Simulation summary

Crystal	Case	Theory	Remark	Equilibrium charge state for E_F = E_VBM of a-InGaZnO4 [e]
oxygen-vacancy–nitrogen complex near the interface of an amorphous Al2O3 film on amorphous InGaZnO4	5.1 Å into the a-Al2O3 from interface 2	HISS	one site in one model; shallow levels aren't counted; the defect moves or rebonds away from this site; a nearby site is lower; a lower state of another sort isn't counted; includes a wider rearrangement of the stack; a more oxidized form may be more stable	5